Simulation summary

Crystal & Space group & Theory & Result \\
\hline
CdHgZn2P2BrCl & Cm, No. 8 & DFT-PBEsol & average nearest-neighbor distance around Br (CN = 2) 2.676 Å; average nearest-neighbor distance around Cl (CN = 2) 2.545 Å \\
CdBiS2Br & C2/m, No. 12 & DFT-r2SCAN & average nearest-neighbor distance around Br (CN = 2) 2.800 Å \\